Within r2SCAN, of the electrons alone, at long wavelengths, rocksalt magnesium oxide is found to have a refractive index of 1.731 and a birefringence of 0.000. When it is measured, the refractive index is 1.736 (mean index).
diiodine hexaoxide in R-3, no. 148 was studied in r2SCAN, of the electrons alone, at long wavelengths, where its refractive index equals 2.710 and its birefringence equals 0.162.
Pt<sub>2</sub>SeS in P-4m2, no. 115 was studied in r2SCAN, of the electrons alone, at long wavelengths, where its refractive index equals 3.680 and its birefringence equals 0.825.
Within r2SCAN, of the electrons alone, at long wavelengths, hafnium titanate in Cmm2, no. 35 is found to have a refractive index of 2.277 and a birefringence of 0.098. As measured, HfTiO4 (orthorhombic, Pbcn) has a refractive index of 2.08 (film, at 550 nm, as deposited, XPS Hf:Ti 0.48:0.52).
Be2TiO4 in I-42d was studied in r2SCAN, of the electrons alone, at long wavelengths, where its refractive index equals 2.046 and its birefringence equals 0.162.
LiTl<sub>4</sub>F<sub>5</sub> in I4/m, no. 87 was studied in r2SCAN, of the electrons alone, at long wavelengths, where its refractive index equals 2.036 and its birefringence equals 0.052.
LiHoCu2Cl6 in Pmn2_1 was studied in r2SCAN, of the electrons alone, at long wavelengths, where its refractive index equals 1.814 and its birefringence equals 0.132.
Within r2SCAN, of the electrons alone, at long wavelengths, CuTaCl<sub>6</sub> in R3, no. 146 is found to have a refractive index of 2.258 and a birefringence of 0.630.
Ba<sub>2</sub>WO<sub>5</sub> in Pnma, no. 62 was studied in r2SCAN, of the electrons alone, at long wavelengths, where its refractive index equals 2.054 and its birefringence equals 0.081.
Within r2SCAN, of the electrons alone, at long wavelengths, GdFeO3-type erbium aluminate is found to have a refractive index of 1.945 and a birefringence of 0.035.
Within r2SCAN, of the electrons alone, at long wavelengths, Th<sub>2</sub>(CN<sub>2</sub>)N<sub>2</sub> in Cmce, no. 64 is found to have a refractive index of 2.450 and a birefringence of 0.317.
Within r2SCAN, of the electrons alone, at long wavelengths, Na<sub>2</sub>(BF<sub>4</sub>)(BH<sub>4</sub>) in P3m1, no. 156 is found to have a refractive index of 1.375 and a birefringence of 0.012.
Within r2SCAN, of the electrons alone, at long wavelengths, potassium lutetium tetrafluoride in Pmma, no. 51 is found to have a refractive index of 1.430 and a birefringence of 0.010.
BaSbO3 in P-1 was studied in r2SCAN, of the electrons alone, at long wavelengths, where its refractive index equals 2.273 and its birefringence equals 0.089.
Within r2SCAN, of the electrons alone, at long wavelengths, lithium magnesium phosphate in I-4, no. 82 is found to have a refractive index of 1.527 and a birefringence of 0.014.
Within r2SCAN, of the electrons alone, at long wavelengths, Au<sub>3</sub>ScBr<sub>6</sub> in P312, no. 149 is found to have a refractive index of 2.119 and a birefringence of 0.343.
lead(II) oxide in P4/nmm, no. 129 was studied in r2SCAN, of the electrons alone, at long wavelengths, where its refractive index equals 2.356 and its birefringence equals 0.082. As measured, PbO (P4/nmm) has a refractive index of 2.61 (litharge) and a size of the birefringence of 0.13 (litharge, at 671 nm, ordinary minus extraordinary index, Li light).
Li<sub>3</sub>AlGeO<sub>5</sub> in C2/c, no. 15 was studied in r2SCAN, of the electrons alone, at long wavelengths, where its refractive index equals 1.834 and its birefringence equals 0.045.
K<sub>2</sub>MoO<sub>3</sub>F<sub>2</sub> in Pna2<sub>1</sub>, no. 33 was studied in r2SCAN, of the electrons alone, where its refractive index equals 1.663 and its birefringence equals 0.045.
lanthanum dioxymonocyanamide in Cmce, no. 64 was studied in r2SCAN, of the electrons alone, at long wavelengths, where its refractive index equals 2.080 and its birefringence equals 0.192.
Within r2SCAN, of the electrons alone, NaHfZrN<sub>3</sub> in C2/m, no. 12 is found to have a refractive index of 2.947 and a birefringence of 0.092.
Within r2SCAN, of the electrons alone, at long wavelengths, RbTl<sub>2</sub>Cr<sub>3</sub>O<sub>12</sub> in C2/m, no. 12 is found to have a refractive index of 1.952 and a birefringence of 0.200.
Rb<sub>2</sub>Sn<sub>2</sub>O<sub>3</sub> in R-3m, no. 166 was studied in r2SCAN, of the electrons alone, at long wavelengths, where its refractive index equals 2.107 and its birefringence equals 0.162.
Within r2SCAN, of the electrons alone, at long wavelengths, Ca2TiGeO6 in P21/c is found to have a refractive index of 2.195 and a birefringence of 0.054.
Within r2SCAN, of the electrons alone, at long wavelengths, CsRbHfF<sub>6</sub> in F-43m, no. 216 is found to have a refractive index of 1.421 and a birefringence of 0.000.
Within r2SCAN, of the electrons alone, at long wavelengths, AuScO<sub>2</sub> in R-3m, no. 166 is found to have a refractive index of 2.574 and a birefringence of 0.269.
Within r2SCAN, of the electrons alone, at long wavelengths, RaHfS<sub>3</sub> in I4/mcm, no. 140 is found to have a refractive index of 2.776 and a birefringence of 0.016.
Within r2SCAN, of the electrons alone, at long wavelengths, Li<sub>2</sub>MgCl<sub>4</sub> in Pc, no. 7 is found to have a refractive index of 1.534 and a birefringence of 0.012.
NaPbF<sub>3</sub> in P6<sub>3</sub>, no. 173 was studied in r2SCAN, of the electrons alone, at long wavelengths, where its refractive index equals 1.611 and its birefringence equals 0.001.
Li2SrSiS4 in I-42m was studied in r2SCAN, of the electrons alone, at long wavelengths, where its refractive index equals 2.074 and its birefringence equals 0.000.
Within r2SCAN, of the electrons alone, at long wavelengths, IrSbAs in P21/c is found to have a refractive index of 4.360 and a birefringence of 0.357.
CsNbMoO6 in Ima2 was studied in r2SCAN, of the electrons alone, at long wavelengths, where its refractive index equals 2.171 and its birefringence equals 0.111.